Formula & Case & Theory & Remark & O 1s XPS binding energy shift (initial-state approximation) referenced to the mean of all O sites in the defect-free film [eV] & Initial-state oxygen 1s core-electron binding energy minus that of the same atom without the defect [eV] \\
\hline
amorphous In-Ga mixed oxide with a molar In-to-Ga ratio of 1:1 & O atom (bonded to 3 In and 1 Ga; 3.52 Å from the defect) at an O vacancy holding one H (charge +1; as H on metal; the missing O was bonded to 3 In and 1 Ga; nearest metals Ga at 1.9 Å, In at 2.3 Å, In at 2.6 Å, In at 2.7 Å and Ga at 3.6 Å) & r2SCAN meta-GGA & not checked against measurements; a learned potential made the glass; without the cell's charged background, about 0.2 eV higher per unit of positive charge; with the core hole its sign may differ & 0.79 & 0.15 \\
amorphous Ga-Zn oxide (Ga:Zn = 2:1) & O atom (bonded to 3 Ga; 3.00 Å from the defect) at an O vacancy (charge 0; the missing O was bonded to 2 Ga and 1 Zn; nearest metals Ga at 1.4 Å, Ga at 1.7 Å, Zn at 2.3 Å, Ga at 3.1 Å and Ga at 3.1 Å) & r2SCAN meta-GGA & not checked against measurements; a learned potential made the glass; with the core hole its sign may differ & 0.45 & -0.24 \\
amorphous In-Ga oxide (In:Ga = 2:1) & O atom (bonded to 1 In and 2 Ga; 3.36 Å from the defect) at an O vacancy holding one H (charge -1; as H on metal; the missing O was bonded to 1 In and 2 Ga; nearest metals Ga at 1.7 Å, Ga at 1.9 Å, In at 1.9 Å, In at 3.2 Å and In at 3.3 Å) & r2SCAN meta-GGA & not checked against measurements; a learned potential made the glass; it may ionize in a larger cell; metals trap two of the electrons, and in HSE06 such forms are almost never as stable as charge +1; without the cell's charged background, about 0.2 eV higher per unit of positive charge; with the core hole its sign may differ & 0.03 & 0.03 \\
amorphous multicomponent oxide with In, Ga and Zn cations in a mole ratio of 1:4:1 & O atom (bonded to 2 In and 2 Ga; 2.81 Å from the defect) at an O vacancy holding one H (charge -1; as H on metal; the missing O was bonded to 1 In, 2 Ga and 1 Zn; nearest metals Zn at 2.1 Å, In at 2.2 Å, Ga at 2.2 Å, Ga at 2.8 Å and Zn at 3.1 Å) & r2SCAN meta-GGA & not checked against measurements; a learned potential made the glass; it may ionize in a larger cell; metals trap two of the electrons, and in HSE06 such forms are almost never as stable as charge +1; without the cell's charged background, about 0.2 eV higher per unit of positive charge; with the core hole its sign may differ & -0.38 & -0.23 \\
melt-quenched amorphous InGaZnO$_{4}$ (quench rate 3 K/ps) & O atom (bonded to 1 Ga and 2 Zn; 3.71 Å from the defect) at interstitial H (charge +1; as a hydroxyl; nearest metals Ga at 2.5 Å, In at 2.7 Å, Ga at 2.9 Å, In at 3.1 Å and Zn at 3.1 Å) & r2SCAN meta-GGA & not checked against measurements; a learned potential made the glass; without the cell's charged background, about 0.2 eV higher per unit of positive charge; with the core hole its sign may differ & -0.39 & -0.11 \\
amorphous In-Ga mixed oxide with a molar In-to-Ga ratio of 1:5 & O atom (bonded to 3 Ga; to 2 Ga without the defect; 2.30 Å from the defect) at an O vacancy holding one H (charge -1; as H on metal; the missing O was bonded to 3 Ga; nearest metals Ga at 1.6 Å, Ga at 1.8 Å, Ga at 2.5 Å, Ga at 3.4 Å and Ga at 3.6 Å) & r2SCAN meta-GGA & not checked against measurements; a learned potential made the glass; metals trap two of the electrons, and in HSE06 such forms are almost never as stable as charge +1; without the cell's charged background, about 0.2 eV higher per unit of positive charge; with the core hole its sign may differ & -0.01 & 0.18 \\
amorphous Ga-Zn oxide (Ga:Zn = 1:1) & O atom (bonded to 1 Ga and 2 Zn; 2.75 Å from the defect) at an O vacancy (charge +2; the missing O was bonded to 1 Ga and 2 Zn; nearest metals Zn at 1.9 Å, Ga at 2.4 Å, Zn at 2.4 Å, Ga at 2.7 Å and Zn at 2.8 Å) & r2SCAN meta-GGA & not checked against measurements; a learned potential made the glass; without the cell's charged background, about 0.2 eV higher per unit of positive charge; with the core hole its sign may differ & -0.15 & 0.35 \\
amorphous multicomponent oxide with In, Ga and Zn cations in a mole ratio of 3:2:1 & O atom (bonded to 2 In, 1 Ga and 1 Zn; 3.24 Å from the defect) at an O vacancy (charge 0; the missing O was bonded to 1 In, 1 Ga and 1 Zn; nearest metals Zn at 2.1 Å, In at 2.3 Å, Ga at 2.5 Å, Ga at 2.6 Å and Zn at 3.2 Å) & r2SCAN meta-GGA & not checked against measurements; a learned potential made the glass; with the core hole its sign may differ & 0.08 & 0.10 \\
amorphous multicomponent oxide with In, Ga and Zn cations in a mole ratio of 1:3:6 & O atom (bonded to 1 In, 1 Ga and 2 Zn; 3.72 Å from the defect) at interstitial H (charge -1; as a hydroxyl; nearest metals Zn at 2.3 Å, Zn at 2.5 Å, Ga at 2.6 Å, Ga at 2.6 Å and Zn at 2.7 Å) & r2SCAN meta-GGA & not checked against measurements; a learned potential made the glass; it may ionize in a larger cell; metals trap two of the electrons, and in HSE06 such forms are almost never as stable as charge +1; without the cell's charged background, about 0.2 eV higher per unit of positive charge; with the core hole its sign may differ & 0.35 & 0.13 \\
amorphous multicomponent oxide with In, Ga and Zn cations in a mole ratio of 1:2:1 & O atom (bonded to 3 Ga and 1 Zn; 3.63 Å from the defect) at an O vacancy (charge 0; the missing O was bonded to 2 Ga and 2 Zn; nearest metals Ga at 1.3 Å, Zn at 1.8 Å, Zn at 2.0 Å, Ga at 2.4 Å and Ga at 3.2 Å) & r2SCAN meta-GGA & not checked against measurements; a learned potential made the glass; includes a lasting rearrangement of the glass; with the core hole its sign may differ & 0.87 & -0.06 \\
amorphous multicomponent oxide with In, Ga and Zn cations in a mole ratio of 2:1:3 & O atom (bonded to 2 In, 1 Ga and 1 Zn; 2.90 Å from the defect) at an O vacancy (charge 0; the missing O was bonded to 2 In and 2 Zn; nearest metals In at 1.6 Å, Zn at 1.8 Å, In at 2.3 Å, Zn at 2.5 Å and Zn at 3.4 Å) & r2SCAN meta-GGA & not checked against measurements; a learned potential made the glass; with the core hole its sign may differ & -0.06 & 0.10 \\